| Compound | System | Functional | Remark | Result |
|---|---|---|---|---|
| methylated amorphous SiO2 with 2.8 Si-CH3/nm² and 1.4 OH/nm² (model of SiOCH) | reaction CF3COOH → C2HO2F3(CH3)* (in which the surface's Si-C bond parts, with what it took from the surface in brackets), 1.45 nm² supercell | r2SCAN+rVV10 | one patch of a glass that a learned potential made; the slab may have a lower form | O–Si separation at the saddle point for the bond that forms 1.81 Å; C-C separation at the saddle point (bond formed in the reaction) 2.08 Å; Si–C separation at the saddle point for the bond that breaks 2.11 Å; TS imaginary frequency (lower bound) 505 cm-1 |
| a-Si3N4 slab terminated by NH2 (4.3 nm⁻²) and NH (4.3 nm⁻²) | reaction Mo(CO)6 → MoC6O6(NH2)* (in which the surface's Si-N bond parts, with what it took from the surface in brackets), 1.16 nm² supercell | r2SCAN+rVV10 | one patch of a glass that a learned potential made; the slab has a lower form | O–Si separation at the saddle point for the bond that forms 1.87 Å; C–N separation at the saddle point for the bond that forms 1.46 Å; Si–N separation at the saddle point for the bond that breaks 2.18 Å; TS imaginary frequency (lower bound) 187 cm-1 |